r2SCAN+rVV10 predicts that HF-covered rutile GeO₂(110) (5.6 HF/nm², initially bare) (in-plane supercell area: 1.07 nm2) (remark: from a provisional projection; sensitive to the slab's thickness) has a pre-modification mean ICOHP of the back bonds to Ge that survive, at surface O that becomes bonded to 1 added H of -7.64 eV and a back-bond strength as mean ICOHP after modification, intact O–Ge bonds of surface O bonded to 1 added H of -5.25 eV.